DFT results

With r2SCAN meta-GGA, we obtain for a Ga atom (bonded to 5 O; 3.67 Å from the defect) at an O vacancy (charge 0; the missing O was bonded to 2 Ga and 1 Zn; nearest metals Ga at 1.6 Å, Zn at 1.6 Å, Ga at 1.7 Å, Zn at 3.1 Å and In at 3.3 Å) in amorphous form of InGaZnO4 (remark: such values missed their lab check; a learned potential made the glass) a ⁷¹Ga quadrupole coupling constant (C_Q) of 22.9 MHz and a η_Q of 0.42.